Nb₂Zr₂Ca₂SrO₁₂ (space group R3̄m) by SevenNet-0+D3(BJ) (machine-learned potential) → lowest optical phonon frequency at Γ (imaginary shown as negative) -198.8 1/cm
C15 CaAl2 (space group Fd-3m), at 1 GPa by CHGNet 0.3.0 (machine-learned potential) → lowest optical phonon frequency at Γ (imaginary shown as negative) 106.1 1/cm